Pt atom inserted into amorphous HfO2, charge state q = 0, arithmetic mean over cells by r2SCAN meta-GGA (remark: a learned potential made the glass) => atoms-in-molecules charge of Pt at the migration TS -0.06 e, M_tot (migration transition state) 0.0 μB, d_min(Pt–X), X = any atom, migration saddle point 2.01 Å, host strain energy at the saddle point of the hop 2.15 eV
Pt atom inserted into amorphous Si3N4, charge state q = -1, lowest-energy site per supercell, averaged over supercells by r2SCAN meta-GGA (remark: a learned potential made the glass; the guest binds to a flaw of the glass in some cells; charge or spin leaves the guest in some cells) => atoms-in-molecules (AIM) charge on Pt -0.61 e, total spin moment M_tot 1 μB
NbAl3 in I4/mmm, platinum diffusion by exchange with a vacancy, occupying the Al lattice site, associated with a missing Al atom by r2SCAN meta-GGA => platinum Bader net charge in the minimum-energy state -3.10 e, m_Pt, lowest-energy state 0 μB, relaxation volume in the lowest-energy state -1.1 Å³, d_min(Pt-Al) in the lowest-energy configuration 2.64 Å, d_min(Pt-Nb) in the lowest-energy configuration 2.94 Å
one Pt atom on free-standing pristine monolayer 1H-MoS2, at 6% biaxial tension, where it lands by r2SCAN+rVV10 => atoms-in-molecules (AIM) charge on Pt 0.09 e, Hirshfeld spin moment of Pt 0.00 μB, total spin moment M_tot 0.0 μB, shortest Pt-S distance 2.32 Å, shortest Pt-Mo distance 2.63 Å